Computed values

| crystal | system | functional | remark | Hf 4f7/2 binding energy (referenced to the vacuum level of the adsorbate-free surface, calibrated to one measured line) [eV] |
|---|---|---|---|---|
| bare (-111) surface of monoclinic HfO2 | surface Hf atom (bonded to 6 O, and to I of the adsorbate; 1.3 Å below the adsorbate-free surface's top heavy atom; one of 4 alike) beside reacted SiI4 (split into I3Si (on Hf and O) and I (on Hf)), at a coverage of 0.76/nm² | r2SCAN ΔSCF on r2SCAN+rVV10 geometries | its lab check passed, but had no case like this; its calibration, in a metal, may not carry over; other products may be lower; less sure for a transition metal in a compound | 21.50 |